First-principles data

Q: What does DFT-PBEsol give for substitutional Pt on the Sn site in stannite SnZnCu2S4 (1/4 substitution)?
A: The substitution energy is 1.62 eV.

Q: What does DFT-HSE06 give for Ge substituting for Al (site 2 of 3) in Al2S3 (space group R-3) (1 in 16)?
A: The lattice constant a is 6.011 Å, the lattice constant c is 17.05 Å, the mean distance from the doped site to its 6 nearest neighbours is 2.473 Å and the change in volume per atom is 1.083 %.

Q: What does HSEsol give for a thin film exposing the (10-11) face of PbLi2Na2Sb2 (thickness ≈ 8 Å, indices referred to the ordered cell, In substituted for the outermost Li)?
A: The electron affinity is 3.62 eV.

Task: estimate the MACE-MPA-0 (machine-learned potential) result for substitutional Bi on the As site (3-fold site) in Mn2Cu2Ca3As4 (space group P-3m1) (1/12 substitution).
Answer: substitution energy 1.35 eV

Q: What does TASK give for the (100) facet of HgCd2SSe2 (space group I-4m2) (film thickness 8.5 Å)?
A: The ionization energy is 5.78 eV.

Q: What does r2SCAN+D3(BJ)-ATM give for a neutral Au vacancy defect in AuCs2As (space group Cmcm) (32 atoms per supercell) (remark: doubtful: the moment doesn't fit the electron count, so bands are partly filled on this k-mesh)?
A: The net spin moment of the cell is 0.756 μB and the largest spin moment on one atom is 0.133 μB.

Task: estimate the r2SCAN+rVV10 result for substitutional S on the O site (site 3 of 6) in alpha-CuI2O6 (1/24 substitution).
Answer: net spin moment of the cell 4 μB and largest spin moment on one atom 0.709 μB

Task: estimate the SCAN+rVV10 result for Ir substituting for Zn in Cu2ZnGeTe4 (space group I-42m) (1 in 5) (remark: doubtful: it includes the strain energy of another functional's geometry).
Answer: substitution energy 1.64 eV

Q: What does DFT-r2SCAN give for the (100) facet of CoHfAs (space group Pnma) (film thickness 9.6 Å)?
A: The surface energy is 2.15 J/m².

Task: estimate the DFT-PBEsol result for a thin film exposing the (101) face of RhFeTa4 (~8 Å thick, outermost Fe replaced by Co).
Answer: mean distance to the nearest neighbour 2.487 Å, height between the outermost atoms 6.251 Å and distance from a replaced site to the nearest atom of the rest of the film 2.409 Å

Q: What does PET-OMat-S (machine-learned potential) give for the (0001) facet of SnPtMg2 (space group P6_3/mmc) (film thickness 12.6 Å)?
A: The surface energy is 0.84 J/m².

Q: What does DFT-r2SCAN give for the (001) surface of Hf2Au3 (space group P4/nmm) (14.9 Å film)?
A: The work function is 3.98 eV.